With DFT (r2SCAN), we obtain for CaMg4Y in P-6m2 (+1.6% biaxial strain in the (0001) plane, other dimensions held) a near-Fermi-level density of states (DOS, window half-width ≈ 0.4 eV) of 0.727 states/eV per atom. Calculations on Zr₂Mo₅CrN₈ in P2/m (at p = 9 GPa) with vdW-DF2 yield a near-Fermi-level density of states (DOS, window half-width ≈ 0.4 eV) of 0.516 states/eV per atom. Calculations on HfTi₃Nb₂N₆ in P3m1 (at p = 2 GPa) with WC yield a near-Fermi-level density of states (DOS, window half-width ≈ 0.4 eV) of 0.411 states/eV per atom. Calculations on Pb3C2Ge in Cm with r2SCAN+rVV10 yield a near-Fermi-level density of states (DOS, window half-width ≈ 0.4 eV) of 0.241 states/eV per atom. Calculations on CoWP in Pnma with WC yield a near-Fermi-level density of states (DOS, window half-width ≈ 0.4 eV) of 0.636 states/eV per atom. With DFT (r2SCAN), we obtain for Hg₃P₂ (mercuric phosphide) in Ia3̄ a near-Fermi-level density of states (DOS, window half-width ≈ 0.4 eV) of 0.105 states/eV per atom. With r2SCAN+rVV10, we obtain for Ag₂HgIn₂S₅ in P3m1 (remark: doubtful) a near-Fermi-level density of states (DOS, window half-width ≈ 0.4 eV) of 0.317 states/eV per atom. Calculations on Pb₂SnNb₃O₉ in P3̄m1 with DFT (PBE) yield a near-Fermi-level density of states (DOS, window half-width ≈ 0.4 eV) of 0.380 states/eV per atom. With DFT (PBEsol), we obtain for Fe₃Co₁₀Ni in P3m1 a near-Fermi-level density of states (DOS, window half-width ≈ 0.4 eV) of 1.204 states/eV per atom, a spin polarisation near the Fermi level of -31.33 % and a largest atomic spin magnetic moment of 2.130 Bohr magnetons. With DFT (PBEsol), we obtain for Pt4GeSi3 in P21 a near-Fermi-level density of states (DOS, window half-width ≈ 0.4 eV) of 0.269 states/eV per atom. With DFT (r2SCAN), we obtain for TiMo₂NbO₈ in Immm a near-Fermi-level density of states (DOS, window half-width ≈ 0.4 eV) of 0.406 states/eV per atom. With DFT (r2SCAN), we obtain for HfZr₂N₃ in P3̄m1 (using the HfTi₂N₃ cell parameters) a near-Fermi-level density of states (DOS, window half-width ≈ 0.4 eV) of 0.245 states/eV per atom. With DFT (r2SCAN), we obtain for W3Mo5N8 in P-6m2 (-0.75% biaxial strain in the (0001) plane) a near-Fermi-level density of states (DOS, window half-width ≈ 0.4 eV) of 0.360 states/eV per atom, a strain energy of 2.946 meV per atom and a direction-averaged in-plane stress σip (positive for tension) of -5.909 GPa. With revTPSS, we obtain for FePO₄ (iron(III) phosphate) in Cmcm (remark: doubtful: the average over energy may be far from the value at the Fermi level itself, and can even change the other way) a near-Fermi-level density of states (DOS, window half-width ≈ 0.4 eV) of 0.120 states/eV per atom and a spin polarisation near the Fermi level of -14.06 %. With DFT (PBE), we obtain for Ba₃Mg₂Hf₃Sb₁₀ in Amm2 a near-Fermi-level density of states (DOS, window half-width ≈ 0.4 eV) of 0.553 states/eV per atom. With DFT-LDA, we obtain for ordered NiGe₀.₃₇₅Si₀.₆₂₅ in Pm (-0.75% isotropic strain within the (001) plane) a near-Fermi-level density of states (DOS, window half-width ≈ 0.4 eV) of 0.289 states/eV per atom. With DFT (PBEsol), we obtain for AuAg₉In₂ in Cmmm a near-Fermi-level density of states (DOS, window half-width ≈ 0.4 eV) of 0.290 states/eV per atom. Calculations on SrLa₂Sn₃O₉ in P3̄m1 (at p = 5 GPa) with DFT (PBEsol) yield a near-Fermi-level density of states (DOS, window half-width ≈ 0.4 eV) of 0.449 states/eV per atom. Calculations on La2IrIn8 in P4/mmm with DFT (r2SCAN) yield a near-Fermi-level density of states (DOS, window half-width ≈ 0.4 eV) of 0.380 states/eV per atom. Calculations on Zr₃CN₂ in P3̄m1 with DFT-LDA yield a near-Fermi-level density of states (DOS, window half-width ≈ 0.4 eV) of 0.300 states/eV per atom. Calculations on ScBAs₂ in Amm2 with DFT (PBEsol) yield a near-Fermi-level density of states (DOS, window half-width ≈ 0.4 eV) of 0.254 states/eV per atom. With DFT (r2SCAN), we obtain for Ti3C2Si in P63/mmc (+2.4% biaxial strain in the (0001) plane, other dimensions held) a near-Fermi-level density of states (DOS, window half-width ≈ 0.4 eV) of 0.305 states/eV per atom. Calculations on MgMn in Pm3̄m with DFT (PBEsol) yield a near-Fermi-level density of states (DOS, window half-width ≈ 0.4 eV) of 0.944 states/eV per atom and a largest atomic spin magnetic moment of 3.408 Bohr magnetons. Calculations on pyrite-type NiS2 in Pa-3 with DFT-LDA yield a near-Fermi-level density of states (DOS, window half-width ≈ 0.4 eV) of 0.692 states/eV per atom.